At the r2SCAN+rVV10 level, anatase TiO2 ((001) film at +3% biaxial strain, space group P41212) (remark: not checked against measurements) shows an average Ti–ligand bond length of 1.961 angstrom, a min. Ti bond length of 1.919 angstrom, an effective number of nearest neighbors around Ti of 5.9, a largest Ti displacement magnitude u_max from ideal positions of 0.10 angstrom and a largest O displacement magnitude u_max from ideal positions of 0.05 angstrom.
At the r2SCAN+rVV10 level, Al/Sb co-substituted rutile TiO2 (1 Al and 1 Sb per 8 f.u., each replacing one Ti) (most stable configuration found, fully relaxed cell, orthorhombic Imm2) (remark: not checked against measurements) shows an average Ti–ligand bond length of 1.950 angstrom, a min. Ti bond length of 1.859 angstrom, an effective number of nearest neighbors around Ti of 5.9, a largest Ti displacement magnitude u_max from ideal positions of 0.14 angstrom, an average Sb–ligand bond length of 1.977 angstrom and a min. Sb bond length of 1.976 angstrom.
According to r2SCAN+rVV10, brookite TiO2 with 2 La for Ti and 1 O vacancy in 16 formula units (lowest arrangement found, stress-free, space group P1) (remark: not checked against measurements; the brookite cell is partly reconstructed; the brookite cell's phonons weren't tested) has an average Ti–ligand bond length of 1.933 angstrom, an effective number of nearest neighbors around Ti of 5.4, an average La–ligand bond length of 2.413 angstrom and an effective number of nearest neighbors around La of 6.4.
At the r2SCAN+rVV10 level, the α-PbO2-type polymorph of TiO2 with 1 Ca-for-Ti and 2 F-for-O substitutions in 16 f.u. (space group C2, fully optimized lattice, most stable atomic arrangement found) (remark: not checked against measurements; the α-PbO2-type cell's phonons weren't tested) shows an average Ti–ligand bond length of 1.938 angstrom, an effective number of nearest neighbors around Ti of 5.4, an average Ca–ligand bond length of 2.190 angstrom and an effective number of nearest neighbors around Ca of 5.8.
At the r2SCAN+rVV10 level, a perovskite cell of 8 SrTiO3 units with co-substitution of 6 Sr by La and 6 Ti by Al (one quasi-random cell, stress-free, space group Ama2) (remark: not checked against measurements) shows an average Ti–ligand bond length of 1.932 angstrom, a min. Ti bond length of 1.908 angstrom, an effective number of nearest neighbors around Ti of 6, a largest Ti displacement magnitude u_max from ideal positions of 0.04 angstrom and a largest O displacement magnitude u_max from ideal positions of 0.31 angstrom.
According to r2SCAN+rVV10, anatase-phase TiO2 with 4 Al substituted for Ti and 2 O atoms removed in a cell of 16 formula units (energetically most favorable arrangement found, stress-free cell (P-1)) (remark: not checked against measurements; a lower form of the anatase cell exists) has an average Ti–ligand bond length of 1.917 angstrom, an effective number of nearest neighbors around Ti of 5.3, an average Al–ligand bond length of 1.837 angstrom and an effective number of nearest neighbors around Al of 4.9.
According to r2SCAN+rVV10, (Sc, Ta) co-doped anatase TiO2 (1 Sc_Ti + 1 Ta_Ti in 8 f.u.) (energetically most favorable arrangement found, stress-free cell (P-42m)) (remark: not checked against measurements) has an average Ti–ligand bond length of 1.953 angstrom, an effective number of nearest neighbors around Ti of 6, an average Sc–ligand bond length of 2.052 angstrom, an effective number of nearest neighbors around Sc of 5.8, an average Ta–ligand bond length of 1.963 angstrom and an effective number of nearest neighbors around Ta of 5.8.
At the r2SCAN+rVV10 level, (In, Sb) co-doped anatase TiO2 (1 In_Ti + 1 Sb_Ti in 8 f.u.) (space group P1, fully optimized lattice, most stable atomic arrangement found) (remark: not checked against measurements) shows an average Ti–ligand bond length of 1.948 angstrom, an effective number of nearest neighbors around Ti of 5.8, an average In–ligand bond length of 2.115 angstrom, an effective number of nearest neighbors around In of 5.9, an average Sb–ligand bond length of 1.974 angstrom and an effective number of nearest neighbors around Sb of 6.